Simulation summary

Q: What does r²SCAN+D4 give for a neutral silver-site vacancy (site 3 of 3) in Ga3ZnAg4Ca2 in P-4m2 (30-atom simulation cell)?
A: The electronic density of states near the Fermi level (within about 0.4 eV) is 0.443 states/eV per atom.

Task: estimate the r²SCAN result for the Ru3Nb2Ti (101) surface in P4/mmm (film thickness 11.6 Å).
Answer: E_surf 2.58 J m-2

Q: What does r²SCAN give for a zinc-on-rhodium substitution in L12 Rh3Ti (1 in every 24 substituted)?
A: The electronic density of states near the Fermi level (within about 0.4 eV) is 0.803 states/eV per atom.

Task: estimate the GGA-PBEsol result for the (100) surface of SrCuGaSi2 in I-4m2 (6.4 Å film).
Answer: E_surf 0.88 J m-2

Task: estimate the SevenNet-0 (machine-learned potential) result for the Mn2Ge (10-10) surface in P63/mmc (film thickness 3.6 Å).
Answer: E_surf 1.47 J m-2

Q: What does SCAN give for Ba2PN3 in Cmcm?
A: The calculated minimum direct band gap is 1.931 eV.

Q: What does r²SCAN give for NiZrGe in P4/nmm?
A: The electronic density of states near the Fermi level (within about 0.4 eV) is 0.541 states/eV per atom.

Task: estimate the MS-B86bl result for neutral interstitial copper in ScGeSbTe4 in Cm (42-atom cell, μ_i = μ_i(pure element)) (remark: doubtful: it includes the strain energy of another functional's geometry).
Answer: formation energy 0.01 eV

Task: estimate the r²SCAN result for Ca4PoTe3 in Pm-3m.
Answer: cell volume per atom 33.2 Å³ per atom

Task: estimate the r²SCAN+D3(BJ) result for Pd2Se3S in P-3m1.
Answer: formation energy per atom -0.32 eV per atom

Task: estimate the r²SCAN+rVV10 result for the ZnCd5Te6 (10-10) surface in P31m (film thickness 20.4 Å).
Answer: IP 5.49 eV

Task: estimate the LDA result for HfZr2S3Se3 in R3.
Answer: harmonic mean of the directional hole effective masses 0.275 m0

Task: estimate the HSE06+D3 result for a two-dimensional structure of AlCl3 (aluminium trichloride) in R-3 (4 ML).
Answer: calculated band gap E_g 7.00 eV

Q: What does r²SCAN give for CuTa5 in C2/m?
A: The cell volume per atom is 17.1 Å³ per atom.

Q: What does GGA-PBEsol give for the AlPd2Ti2Sb (110) surface in I-42d (film thickness 6.4 Å)?
A: The calculated band gap E_g is 0.00 eV.

Q: What does GGA-PBEsol give for the AlSc6N7 (100) surface in C2/m (film thickness 9.8 Å)?
A: The electron affinity (EA) is 2.94 eV.

Task: estimate the HSE result for ordered Cs0.75K0.25Cl in Cmmm.
Answer: calculated largest E_g near the Fermi energy 6.080 eV and calculated HOMO-LUMO energy gap ΔE_HL 6.080 eV

Q: What does EV93 give for the ordered GaAs0.5Sb0.5 (110) surface in Pmn21 (film thickness 8.1 Å)?
A: The IP is 4.39 eV.

Q: What does SevenNet-l3i5 (machine-learned potential) give for Ru4YAs6P6 in R-3?
A: The bulk modulus B_0 is 139 GPa.

Q: What does GGA-PBEsol give for neutral interstitial oxygen in HfCoF6 in R-3 (32-atom simulation cell)?
A: The total magnetization of the cell is 14 Bohr magnetons and the largest local spin magnetic moment μ_spin is 2.845 Bohr magnetons.

Q: What does GGA-PBEsol give for Cd substituting for Si in SiN2 in Pa-3 (6.25% Cd)?
A: The cell length a is 4.486 Å, the average distance from the dopant site to its 6 nearest neighbors is 2.104 Å and the per-atom volume change ΔV/V_0 is 3.032 %.

Task: estimate the LDA result for the AlSc4Mg3 (110) surface in P4/mmm (film thickness 4.9 Å).
Answer: work function φ 3.30 eV

Task: estimate the GGA-PBEsol result for a neutral silicon-site vacancy in PdZr2Si2 in Immm (35-atom cell, μ_i = μ_i(pure element)).
Answer: formation energy 3.04 eV

Task: estimate the r²SCAN result for the SnIrBaGe (100) surface in P4/nmm (film thickness 8.4 Å).
Answer: work function φ 2.88 eV